{"compound": "Cs9SrW5TcO24", "space_group": "P1, #1", "system": "start: r²SCAN", "method": "derived from DFT (r²SCAN)", "starting DFT (r2SCAN) gap for G0W0 [eV]": 3.03}
{"compound": "nickel iron chromium oxide (NiFeCrO4)", "space_group": "Imma, #74", "system": "start: r²SCAN", "method": "DFT (r²SCAN)", "starting DFT (r2SCAN) gap for G0W0 [eV]": 1.32}
{"compound": "Na3Si3N5", "space_group": "Cm", "method": "derived from DFT (r²SCAN)", "starting DFT (r2SCAN) gap for G0W0 [eV]": 2.95}
{"compound": "Ag3In(PO4)2", "space_group": "C2/m, #12", "method": "derived from DFT (r²SCAN)", "starting DFT (r2SCAN) gap for G0W0 [eV]": 1.77}